DFT results

Crystal & Functional & Remark & log10(k$_d$/s⁻¹) for desorption at 200 °C & log10(k$_d$/s⁻¹) for desorption at 300 °C & log10(k$_d$/s⁻¹) for desorption at 400 °C \\
\hline
Mo(110) with adsorbed NH$_3$ & detailed balance with unit sticking on r²SCAN+rVV10//rev-vdW-DF2 & the same calculation in rev-vdW-DF2 missed its lab check on binding energies & 3.3 & 5.4 & 6.8 \\